When UTaO5 in Pbcm is calculated with r²SCAN+U, the ρ$_{calc}$ is 8.41 g/cm3 and the energy relative to competing phases is 21 meV atom⁻¹.
We ran DFT (PBEsol) on La$_3$Y$_3$IrGa$_2$ in P$\bar{6}$2m and found that its G is 21 GPa and its elastic modulus is 56 GPa.
When Ba$_4$Y$_2$Au$_2$ThO$_8$ in C2/m is calculated with r2SCAN meta-GGA, the heat of formation is -2.96 eV atom⁻¹.
We ran r2SCAN meta-GGA on the Sr$_5$Ge$_3$ (112) surface in I4/mcm and found that its adsorption energy of the undissociated CH$_4$ molecule with the r²SCAN meta-GGA is -0.15 eV.
When the Cd$_2$Si$_3$Se$_8$ (001) surface in P$\bar{4}$ is calculated with r2SCAN meta-GGA, the surface formation energy is 0.44 J/m².
We ran r2SCAN meta-GGA on Mg$_3$Rh$_2$F$_{12}$ in P$\bar{4}$2$_1$m and found that its G is 27 GPa and its elastic modulus is 74 GPa.
When TiTeO$_5$ in P2$_1$/c is calculated with r²SCAN+rVV10, the net magnetic moment μ is 0.00 μB/atom.
We ran r²SCANh on Li$_{12}$Hf$_5$TiN$_{12}$ in P1 and found that its calculated SOC-corrected band gap is 2.54 eV, its ρ$_{calc}$ is 6.82 g/cm3 and its energy relative to competing phases is 11 meV atom⁻¹.